DFT results

DFT (PBE) run on monoclinic ordered NbAs₀.₁₂₅P₀.₈₇₅ (C2, monoclinic) finished: minimum first-shell coordination distance d_min of Nb = 2.522 Å, d_max from Nb to its first coordination shell = 2.604 Å